Simulation summary

Q: What does DFT (LDA) give for Mg3Ru in P63/mmc?
A: The mean atomic volume is 16.6 Å³ per atom.